Calculated properties

PBEsol predicts that In substituting for Sn in Cu2ZnSnSSe3 in P1 (1 in 4) has an energy of substitution of -0.30 eV.
HSE06 gives InAg2SbSe4 in Aem2 a computed energy gap of 1.87 eV.
r2SCAN gives Pd5Te in Cmmm a mean atomic volume of 16.0 A^3/atom.
r2SCAN predicts that a neutral carbon vacancy (VC) in Cr2Ti3C2N3 in R-3m (supercell of 40 atoms) has a mean radial shift ⟨Δr⟩ of the defect's first neighbours (negative if inward) of 0.068 angstrom and a displacement d_max of the most displaced host atom of 0.114 angstrom.